Computed values

1. Sc3FeC4 (space group Immm): DFT (LDA) magnetization M 0.05 μ_B/atom
2. Cs2RbFe3F9 (space group R-3m): PBE+U magnetization M 0.27 μ_B/atom
3. Be15Hf6Ni8 (space group Fm-3m): DFT-PBE magnetization M 0.00 μ_B/atom
4. MoCo9 (space group P-6m2), keeping the MoRh9 lattice: DFT-PBEsol magnetization M 1.53 μ_B/atom
5. Pb2FeTaO6 (space group P4/mmm), +2.4% biaxial strain in the (001) plane: DFT-HSE06 (remark: not the ground state) magnetization M 0.50 μ_B/atom
6. VNbS4 (space group P2_1/c): DFT-r2SCAN magnetization M 0.33 μ_B/atom
7. CoNiCu (space group P3m1): DFT-r2SCAN magnetization M 0.82 μ_B/atom
8. FeIr2Ni (space group P4/mmm): RPBE (remark: not the ground state; doubtful) magnetization M 0.52 μ_B/atom
9. Mn3Co3Pt2 (space group P4mm), +2% biaxial strain in the (001) plane: DFT-PBEsol (remark: not the ground state) magnetization M 2.06 μ_B/atom
10. Cs2TiPCl (space group P-6m2): DFT (LDA) magnetization M 0.35 μ_B/atom
11. Nb2ZrTiO8 (space group Pmm2): DFT-PBEsol magnetization M 0.04 μ_B/atom
12. AlVAs2I2 (space group Amm2), -3% uniaxial deformation along [100]: DFT (LDA) magnetization M 0.00 μ_B/atom